Calculated properties

compound; symmetry; case; theory; result
HfZrAl4; F-43m, #216; -; PET-MAD-S 1.6 (machine-learned potential); bulk modulus 116 GPa
Sc3Si2; P4/mbm, #127; -; BEEF-vdW; energy of formation -0.71 eV/atom
ZrGe2O6; P-31m, #162; -; GGA-PBEsol; "shear modulus (Hill average) 117.9 GPa; Young's modulus (Hill average) 301.1 GPa; elastic constant C11 398.4 GPa; elastic constant C12 163.8 GPa; elastic constant C13 152.0 GPa"
BaAgAl; P4/nmm, #129; -; PET-OMat-S (machine-learned potential); bulk modulus 28 GPa
Ta4NiCo; I422, #97; +0.5% uniaxial deformation along [001]; r²SCAN; "lattice constant a 6.126 Å; lattice constant c 4.927 Å; density 15.11 g/cm³; mean distance to the nearest neighbour 2.561 Å; shortest distance from Co to its first shell of neighbours 2.464 Å; longest distance from Co to its first shell of neighbours 2.610 Å"
Ti3W5; Im-3m, #229; -; PET-OMAD-S (machine-learned potential); energy of formation 0.01 eV/atom
MgIr2In; Fm-3m, #225; -; r²SCAN; "elastic constant C44 115.7 GPa; Poisson's ratio (Hill average) 0.287; longitudinal speed of sound in a polycrystal 4.721 km/s; transverse speed of sound in a polycrystal 2.578 km/s; elastic Debye temperature 341.3 K"
Na2InScS4; P-3m1; -; r²SCAN; energy of formation -1.56 eV/atom